Calculated properties

When PuSr₂LiO₆ (No. 14) is calculated with r2SCAN shifted to the HSE06 gap, the n (λ = 589 nm, E at 17° to c) is 2.18, the refractive index n_b at 589 nm is 2.18 and the index of refraction at 19° to the a-axis for a wavelength of 589 nm is 2.20.
We ran r2SCAN shifted to the HSE06 gap on spinel Cu₂GeO₄ (No. 141) and found that its n(E ⊥ c) at 589 nm is 2.20 and its refractive index for 589 nm light polarised parallel to the c-axis is 1.88.
We ran r2SCAN shifted to the HSE06 gap on MgRh2RuO6 (R3) and found that its n(E ⊥ c) at 589 nm is 2.93 and its refractive index for 589 nm light polarised parallel to the c-axis is 3.29.
When Sr₃Se₂O₆Cl₂ (No. 5) is calculated with r2SCAN shifted to the HSE06 gap, the n (λ = 589 nm, E at 11° to c) is 1.71, the refractive index n_b at 589 nm is 1.80 and the index of refraction at 17° to the a-axis for a wavelength of 589 nm is 1.82.